Calculated properties

rev-vdW-DF2 gives PdSe$_2$O$_5$ in C2/c (-1% (010) biaxial strain) a strain energy per atom of 0.703 meV atom⁻¹ and a mean in-plane normal stress in the tension-positive convention of -0.508 GPa.
PET-OMAD-S (machine-learned potential) predicts that φ-AgIn2 in I4/mcm (+1.6% biaxial strain in the (001) plane) has a strain energy per atom of 2.689 meV atom⁻¹ and a mean in-plane normal stress in the tension-positive convention of 1.232 GPa.
DFT-PBEsol gives a two-dimensional crystal of ordered Sn$_{0.5}$Ge$_{0.5}$O$_2$ (uniaxial Δa/a$_0$ = -1.6%, with a the shortest lattice vector) a strain energy per atom of 3.167 meV atom⁻¹ and a 2D uniaxial stress σ (positive in tension) of -2.302 N/m.
EAM (force field) predicts that cubic Laves phase Cu$_2$Mg (-0.75% (111) biaxial strain) has a strain energy per atom of 0.912 meV atom⁻¹ and a mean in-plane normal stress in the tension-positive convention of -1.300 GPa.
MACE-MPA-0 (machine-learned potential) gives ordered InGa₀.₅Al₀.₅O₃ in P6̄m2, #187 (biaxially strained by +2% in the (0001) plane, cell otherwise fixed) a strain energy per atom of 10.94 meV atom⁻¹ and a mean in-plane normal stress in the tension-positive convention of 7.159 GPa.
Stillinger-Weber (force field) predicts that Cd$_3$SSe$_2$ in Cm (uniaxially strained by -1% along [001]) has a strain energy per atom of 0.804 meV atom⁻¹ and a uniaxial normal stress (compression negative) of -0.962 GPa.
PET-MAD-S 1.6 (machine-learned potential) gives InYN$_2$ in P4/mmm (under uniaxial strain of +2% in the [110] direction, other dimensions fixed) a strain energy per atom of 4.675 meV atom⁻¹ and a uniaxial normal stress (compression negative) of 5.212 GPa.
PET-OMat-S+D3(BJ) (machine-learned potential) predicts that hexagonal chromium disilicide (under uniaxial strain of +2.4% in the [0001] direction, other dimensions fixed) has a strain energy per atom of 7.448 meV atom⁻¹ and a uniaxial normal stress (compression negative) of 8.443 GPa.